A substitutional P impurity at the O site (P_O) in InGaZnO₄ (P2/m) (with its cations ordered, on the O site with 3 In + 1 Zn neighbours at a mean 2.12 Å, net spin 0 μB at charge +7 and 1 μB at charge +6, in a metastable form at charge +7) was studied in HSE06 hybrid DFT (remark: it has rearranged away from the named sites; one charge is never the lowest (negative U); an unsure charge correction; one vibration describes it poorly; from an extrapolated curve; such values missed their lab check), where its Huang Rhys factor (charge +6, from the geometry of charge +7) equals 96.

Within LAK with a full core hole on r2SCAN geometries, a random O atom in amorphous phase of In-Ga-Zn-O with 1:1:2 cation stoichiometry (defect-free) (remark: such values missed their lab check; a learned potential made the glass) is found to have an onset of the O K-edge absorption (where the cross-section reaches 0.25 Mb, with 1 eV broadening, calibrated to ZnO's measured peak, mean over 32 sites) of 532.00 eV, an onset of the O K-edge absorption (where the cross-section reaches 0.25 Mb, with 1 eV broadening, calibrated to ZnO's measured peak, lowest of 32 sites) of 531.12 eV, an onset of the O K-edge absorption (where the cross-section reaches 0.25 Mb, with 1 eV broadening, calibrated to ZnO's measured peak, highest of 32 sites) of 532.65 eV, a scatter (1σ) of the onset of the O K-edge absorption (over 32 sites) of 0.39 eV, an onset of the O K-edge absorption (where the cross-section reaches 0.25 Mb, with 1 eV broadening, calibrated to ZnO's measured peak, mean over the 3 sites where it's bonded to 2 Ga and 1 Zn) of 532.56 eV and an onset of the O K-edge absorption (where the cross-section reaches 0.25 Mb, with 1 eV broadening, calibrated to ZnO's measured peak, mean over the 4 sites where it's bonded to 1 Ga and 2 Zn) of 532.17 eV.

La₂RhIn₈ (P4/mmm) (r2SCAN structure) was studied in PBEsol + Boltzmann transport with a constant mean free path (remark: the same calculation in r2SCAN missed its lab check; so anisotropic that a polycrystal's value can lie far from the mean), where its apparent carrier density from the size of the mean Hall coefficient at 295 K equals 2.04 ×10²² cm⁻³ and its Hall mobility at 295 K per nm of mean free path equals 1.71 cm²/(V s).

C₂H₆(ads) → C₂H₅(ads) + H(ads) on Al₃Sc(111) with mixed Al/Sc termination was studied in RPBE//rev-vdW-DF2 (remark: not checked against measurements), where its reaction energy (each species adsorbed separately) equals 0.46 eV.

An O atom (bonded to 2 Si at 1.64 to 1.67 Å and 1 Hf at 2.21 Å; 0.5 Å into the amorphous SiO2 from the SiO2/HfO2 interface nearest the channel's upper face) in a stack of Si(110)/SiO₂/HfO₂ stack was studied in HSE06 ΔSCF (remark: atoms' shifts narrowly missed their lab check; one small model of the interface), where its core-level O 1s binding-energy shift (relative to the mean line inside the amorphous SiO2 on the channel's upper face) equals 0.81 eV.

A missing Si atom (V_Si) in 4H-SiC (4H polytype, charge -1, spin 3/2, on the hexagonal site of Si, about C3v symmetry, nucleus: Si with 4 C at 1.83 to 1.91 Å, 1.83 Å from the atom with the most spin, mean of 9 alike) was studied in r2SCAN on HSE06 geometries, where its net spin on the atom (in its Voronoi cell) equals 0.006 electrons.

Fe on Si's site in alpha-quartz SiO2 (P3221) (charge -2, spin 2, about C2 symmetry, nucleus: Si with 4 O at 1.55 to 1.65 Å, 3.14 Å from the atom with the most spin, mean of 2 alike) was studied in PBEsol on HSE06 geometries (remark: the isotropic part lacks core polarization), where its isotropic ²⁹Si hyperfine coupling a equals -6.15 MHz and its axial ²⁹Si hyperfine coupling b (A∥ = a + 2b) equals -0.45 MHz.

Within rev-vdW-DF2, the band of the bend of OH bonded to two Hf (the 4th highest in wavenumber of 4 such; one mode per cell) at the reacting site after the step O-H* + WF6 → O-WF5* + HF on hydroxylated (-111) surface of monoclinic HfO₂ with 2.3 terminal OH/nm² and 2.3 bridging OH/nm² (1.3 nm² cell) (remark: not checked against measurements; the product may have lower forms) is found to have an infrared intensity (per cell, field normal to the surface) of 1.8 km/mol.